{"formula": "Y₃Rh₉GeB₂", "sg": "P3̄m1, No. 164", "xc": "DFT-r2SCAN", "nearest neighbours (Rh–B) [Å]": 2.06, "nearest neighbours (Rh–Ge) [Å]": 2.32, "nearest neighbours (Y–Rh) [Å]": 2.99}
{"formula": "ordered GeSe₀.₇₅S₀.₂₅", "sg": "P1̄, No. 2", "xc": "r²SCAN+rVV10", "electron effective mass [m_e]": 0.28}